Calculated properties

PBEsol on r2SCAN geometries predicts that V_Ti in a-TiB2 (averaged over sites) (remark: not checked against measurements; a learned potential made the glass; sites were chosen for an easy hop of the host's atom) has an activation barrier for an adjacent Ti atom to fill the vacancy of 1.73 eV.
r²SCAN gives V_Ti in a-Ti42C17N41 (averaged over sites) (remark: not checked against measurements; a learned potential made the glass; sites were chosen for an easy hop of the host's atom) an activation barrier for an adjacent Ti atom to fill the vacancy of 1.41 eV.
PBEsol on r2SCAN geometries predicts that V_Ti in a-Ti35Al15N50 (averaged over sites) (remark: not checked against measurements; a learned potential made the glass; sites were chosen for an easy hop of the host's atom) has an activation barrier for an adjacent Ti atom to fill the vacancy of 0.64 eV.